PBEsol + transition-state theory with r²SCAN vibrations run on Al3Nb [I4/mmm, no. 139], TiAl3-type (D0_22), 0.2 at.% Nb-rich (remark: the same calculation in r2SCAN missed its lab check on diffusion in compounds; leaves out a mechanism that could be faster; a lower path may exist) finished: local Arrhenius slope −kB ∂ln D/∂(1/T) at 300 °C for net-transport, non-tracer D of Nb along c = 2.77 eV, log₁₀ of the c-axis Nb diffusivity for net mass transport (not the tracer diffusivity) in cm²/s at 100 °C = -41.2, log₁₀ of the c-axis Nb diffusivity for net mass transport (not the tracer diffusivity) in cm²/s at 300 °C = -28.1, log₁₀ of the c-axis Nb diffusivity for net mass transport (not the tracer diffusivity) in cm²/s at 400 °C = -24.5